[DFT (r2SCAN)] Pd2HgPb [Fm-3m], (211) surface: work function Φ = 4.35 eV